Compound & Theory & d$_{min}$(Ta–N), adsorbate Ta to surface N [Å] & Shortest bond from adsorbate Ta to surface Ta [Å] & d$_{min}$(H–Ta), adsorbate H to surface Ta [Å] & d$_{min}$(N–Ta), adsorbate N to surface Ta [Å] & Largest C-C bond length inside the adsorbate [Å] & Largest Ta-N bond length inside the adsorbate [Å] \\
\hline
Ta((CH3)3CN)(NH3) adsorbed on N-terminated ε-TaN(10-11) & rev-vdW-DF2 & 2.02 & 2.79 & 2.22 & 2.25 & 1.55 & 2.31 \\